Computed values

- Al4As3PSi4 (space group Cm): DFT (r2SCAN) ρ 3.040 g/cm3, mean nearest-neighbour distance 2.388 Å, a-axis lattice constant 20.58 Å, cell parameter along the b axis 3.933 Å, unit-cell edge length c 6.806 Å, β angle of the conventional unit cell 109.3 degrees